{"formula": "free-standing (011) slab of polar orthorhombic (Pca21) HfO2 with 6 cation layers", "case": "polar axis c, bare", "xc": "r2SCAN on r2SCAN+rVV10 geometries", "remark": "not checked against measurements; it may have no barrier to the lower form; only metastable", "E_vac(P+ face) − E_vac(P− face) [eV]": -1.31}
{"formula": "a free-standing (101) film of 8 cation layers cut from polar orthorhombic (Pca21) Hf0.5Zr0.5O2", "case": "polar axis c, Hf and Zr in alternate planes, at +3% biaxial strain, bare", "xc": "r2SCAN+rVV10", "remark": "not checked against measurements; it may have no barrier to the lower form; only metastable", "E_vac(P+ face) − E_vac(P− face) [eV]": -1.07}